Simulation summary

[r2SCAN meta-GGA] Zr4NiCu [Cmmm]: nearest neighbours (Zr–Cu) = 2.82 Å, nearest neighbours (Zr–Ni) = 2.82 Å